DFT results

With r2SCAN, we obtain for monoclinic AlBiGaLiMgPb (space group Pm, #6) a formation energy from the elements of -0.22 eV atom⁻¹. With r2SCAN+rVV10, we obtain for trigonal B7Cl6CoMnMo4N7NiS6Se2 (space group P-3, #147) a formation energy from the elements of -1.19 eV atom⁻¹.